* Ga vacancy plus 2 H near the interface of Al2O3 on GaN(0001), 0.8 Å deep in GaN, interface 1, Ga-face (0001) GaN/Al2O3: HSE06 (remark: one site in one model; the defect moves or rebonds away from this site; includes a wider rearrangement of the stack; not checked against measurements) binding energy (positive if bound) relative to 2 free H atoms (charge +4 before and after) 7.63 eV, binding energy (positive if bound) relative to 2 free H atoms (charge +3 before and after) 7.18 eV, binding energy (positive if bound) relative to 2 free H atoms (charge +2 before and after) 7.56 eV, binding energy (positive if bound) relative to 2 free H atoms (Fermi level at the VBM of GaN) 8.16 eV, binding energy (positive if bound) relative to 2 free H atoms (Fermi level at mid-gap of GaN) 9.58 eV
* O vacancy with added 2 H near the interface of Al2O3 on 4H-SiC(0001), 0.8 Å into a-Al2O3 from interface 1 (a-Al2O3 on Si-face (0001) 4H-SiC): r²SCAN (remark: one site in one model; includes a wider rearrangement of the stack; not checked against measurements) binding energy (positive if bound) relative to 2 free H atoms (charge 0 before and after) 4.61 eV, binding energy (positive if bound) relative to 2 free H atoms (Fermi level at mid-gap of 4H-SiC) 4.74 eV, binding energy (positive if bound) relative to 2 free H atoms (Fermi level at the CBM of 4H-SiC) 4.61 eV
* (V_N + 2H) defect near the interface of Al2O3 with the Al0.25Ga0.75N(0001) substrate, 1.5 Å deep in Al0.25Ga0.75N, interface 1, Ga-face (0001) Al0.25Ga0.75N/Al2O3: HISS (remark: one site in one model; the defect moves or rebonds away from this site; includes a wider rearrangement of the stack; an unsure charge correction; its depth differs with its charge; not checked against measurements) binding energy (positive if bound) relative to 2 free H atoms (charge +2 before and after) 3.54 eV
* O vacancy decorated with 2 H atoms in the interfacial region of GeO2 on Ge(001), in the amorphous GeO2, 0.4 Å away from interface 1: HSE06 (remark: one site in one model; not checked against measurements) binding energy (positive if bound) relative to 2 free H atoms (charge +2 before and after) 5.72 eV, binding energy (positive if bound) relative to 2 free H atoms (charge +1 before and after) 5.10 eV, binding energy (positive if bound) relative to 2 free H atoms (charge 0 before and after) 5.23 eV, binding energy (positive if bound) relative to 2 free H atoms (Fermi level at the VBM of Ge) 5.23 eV, binding energy (positive if bound) relative to 2 free H atoms (Fermi level at mid-gap of Ge) 5.23 eV, binding energy (positive if bound) relative to 2 free H atoms (Fermi level at the CBM of Ge) 5.23 eV